Simulation summary

compound & space group & case & method & result \\
\hline
BaCu2N3Nb & No. 36 & spin-paired calculation & r²SCAN & computed E_gap 0.71 eV \\
Ga2Sb2Sr & No. 194 & - & r²SCAN+rVV10 & cell volume per atom 29.1 Å³/atom \\